Simulation summary

strained cells' stresses (r²SCAN+rVV10) run on rhombohedral NaBiTe₂ (sodium bismuth telluride) (R3̄m, No. 166), temperature: 600, carriers: holes, doping: 19 finished: longitudinal modulus, as AMSET was given it = 58 GPa